Simulation summary

CuInNi (space group No. 156) by GGA-PBE => energy of formation -0.01 eV/atom
TiSiO4 (space group P21) by GGA-PBE (remark: doubtful: it includes the strain energy of another functional's geometry) => energy of formation -2.92 eV/atom
6H-SiC (space group P63mc), started as P63mc by PBE+D3 (remark: doubtful: it includes the strain energy of another functional's geometry) => energy of formation -0.37 eV/atom; vs measured: formation enthalpy -0.338 eV/atom (6H, 298 K)
CrLiMn3O8 (space group No. 2) by r²SCAN (remark: doubtful: it includes the strain energy of another functional's geometry) => energy of formation -2.10 eV/atom
O9Pb3SnTi2 (space group No. 65) by MACE-MPA-0 (machine-learned potential) => energy of formation -2.13 eV/atom
Ruddlesden-Popper Ba2O4Sn (space group No. 139) by GGA-PBE => energy of formation -2.32 eV/atom
InS2Sb (space group No. 166) by RPBE (remark: doubtful: it includes the strain energy of another functional's geometry) => energy of formation -0.17 eV/atom
ScInN2 (space group Pmn21) by r²SCAN+D3(BJ) => energy of formation -1.02 eV/atom